Computed values

| crystal | symmetry | functional | theoretical lowest direct bandgap [eV] |
|---|---|---|---|
| HgZn₄SSe₄ | R3m, rhombohedral | HSE06 | 1.192 |